Computed values

SnC2O4 in C2/c / r2SCAN+rVV10 / formation energy: -1.28 eV per atom
Mg4NiPdGe2 in P-6m2 / DFT (PBEsol) / formation energy: -0.36 eV per atom
Ni3Al3Si in #166 / HSE06 hybrid DFT / formation energy: -0.56 eV per atom
MgCrIn4Se8 in #160 / PET-OMat-S (machine-learned potential) / formation energy: -0.60 eV per atom
Rb2FeBr5 in I4mm / TM (remark: not the ground state; doubtful: it includes the strain energy of another functional's geometry) / formation energy: -1.32 eV per atom
DyAgCu3Au in R3m / GAM (remark: doubtful: it includes the strain energy of another functional's geometry) / formation energy: -0.07 eV per atom
RbBaP in F-43m / DFT (PBEsol) / formation energy: -0.61 eV per atom
InAl4Sb4As in #82 / HSE06 hybrid DFT / formation energy: -0.33 eV per atom